compound  space group  functional  LiAlS2–LiAlSe2 mixing energy (I-42d endmembers as reference) [meV atom⁻¹]
ordered LiAlSe0.5S1.5  C2, monoclinic  BEEF-vdW  4.834